Crystal, Space group, Theory, Shear modulus [GPa], Young's modulus [GPa], measured
ZnMoB₄C₁₆N₁₆, P3̄m1, r2SCAN+rVV10, 9, 23, -
Sc₄BiS₂, Pnma, r2SCAN+rVV10, 47, 120, -
rocksalt TiN, Fm3̄m, PBEsol, 203, 497, "shear modulus = 173 GPa (Brillouin scattering), Young's modulus = 440 GPa"
YCo(CN)₆, P6₃/mmc, r2SCAN, 16, 43, -
Mg₄NiRh, P6₂22, r2SCAN+rVV10, 31, 83, -
NiAl7Ru8O32, P-1, r2SCAN, 109, 283, -
Ag₂InAlO₄, P2/m, r2SCAN, 45, 123, -
Cs₂RbYF₆, Fm3̄m, r2SCAN, 12, 32, -
ThFe₅, P6/mmm, r2SCAN, 59, 153, -
CuPt₂S₄, P2/m, r2SCAN, 44, 116, -
CaVSiO₅, P2₁/c, r2SCAN+U, 69, 177, -
Ti6Fe7Al16, Fm-3m, r2SCAN, 84, 205, -
Sr6In2O, Fm-3m, r2SCAN+rVV10, 13, 34, -
Heusler Ni₂TaGa, -, r2SCAN, 51, 142, -
V₄As₃, C2/m, PBEsol, 87, 224, -
Na₂ZnP₂O₇, P2₁/c, r2SCAN, 13, 33, -